Calculated properties

## W₃MoS₃Se₅ in P3m1, +1% biaxial strain in the (0001) plane
HSE06+D3(BJ) results
calculated band gap: 0.9 eV

## monoclinic Ag₂CO₃
DFT-PBEsol results
calculated band gap: 0.5 eV
experimental value: band gap = 2.5 eV (monoclinic)

## Na₂La₄Ta₂S₁₁O in P1
optB88-vdW results
calculated band gap: 1.4 eV

## barium indium gallium oxide (Ba₆InGaO₁₀) in I4̄2m
WC results
calculated band gap: 0.0 eV

## B3N2P in I-4m2, -2.4% uniaxial strain along [110]
DFT-r2SCAN results
calculated band gap: 1.1 eV

## sodium tin iridium hydride (NaSnIrH₆) in P3m1, on the lattice of NaPbIrH6
DFT-r2SCAN results
calculated band gap: 1.7 eV

## MgZn₄Se₃Te₂ in Cm, +2% biaxial strain in the (001) plane, other dimensions held
DFT-r2SCAN results
calculated band gap: 1.6 eV

## InGa₃Te₃S in P3m1, +1% biaxial strain in the (0001) plane
MN15 results
calculated band gap: 2.2 eV

## RbBrF₂ in R3̄m
DFT-HSE06 results
calculated band gap: 4.6 eV

## Cu2ZnSiS2Se2 in Fmm2, -3% biaxial strain in the (001) plane
DFT-HSE06 results
calculated band gap: 2.1 eV

## francium rubidium silver selenide (FrRbAg₂Se₂) in C2/m
HISS results
calculated band gap: 1.4 eV

## In₄PAs₂Sb in P4̄m2
M11 results
calculated band gap: 4.3 eV

## K₂NaLiSSe in Pmm2
HSE12s results
calculated band gap: 3.5 eV

## Hg₂Mg₄SeTe₅ in P3m1, -1.6% uniaxial strain along [11-20]
r²SCANh results
calculated band gap: 0.7 eV

## palladium aluminum fluoride (PdAl₂F₆) in Fm3̄m
DFT-HSE06 results
calculated band gap: 1.4 eV

## Sc₄TiVNi₆ intermetallic in C2/m, at 5 GPa
BEEF-vdW results
calculated band gap: 0.0 eV

## strontium cobalt phosphide (SrCo₂P₂) in P3₂21
DFT-HSE06 results
calculated band gap: 0.7 eV

## Rb₃K₃Hg₃Te₂Se in Imm2
PBEsol+D3 results
calculated band gap: 1.8 eV

## Ba3SrO8 in Imm2
DFT-HSE06 results
calculated band gap: 4.1 eV

## Cu2PbSeTe2 in Cmc21
HISS results
calculated band gap: 0.0 eV

## NaYPoTe in R3̄m
DSH results
calculated band gap: 1.8 eV

## calcium magnesium selenide (CaMgSe₂) in P4/mmm
MN15-L results
calculated band gap: 2.4 eV

## PSeCl in R3m
r²SCAN+D3(BJ) results
calculated band gap: 1.0 eV

## lanthanum gallium silicide (LaGa₆Si) in P4/mmm, on the lattice of LaGa6Al
HISS results
calculated band gap: 0.0 eV

## mercury zinc sulfide (Hg₃Zn₂S₅) in R3m, on the lattice of Hg3Zn2Se5
DFT-PBEsol results
calculated band gap: 0.0 eV

## HfTeSe₄ in C2/m
HSE06+D3(BJ) results
calculated band gap: 0.9 eV

## beryllium sulfide (BeS) in P3̄m1
r²SCAN+rVV10 results
calculated band gap: 4.0 eV
experimental value: BeS (F-43m): band gap = 5.5 eV

## YNi3Cu2 in P6/mmm, -0.75% biaxial strain in the (0001) plane
HSE12s+SOC results
calculated band gap: 0.0 eV

## Rb2PdOSe in Imm2, +3.6% shear strain between [010] and [001]
DFT-PBEsol results
calculated band gap: 0.9 eV

## YCuSi in Cmcm
DFT-HSE06 results
calculated band gap: 0.0 eV

## InAg₂Bi intermetallic in Pm, at 8 GPa
DFT-r2SCAN results
calculated band gap: 0.0 eV

## LiSb₃O₄Cl₂ in Amm2, +1% biaxial strain in the (100) plane
PBE0 results
calculated band gap: 3.6 eV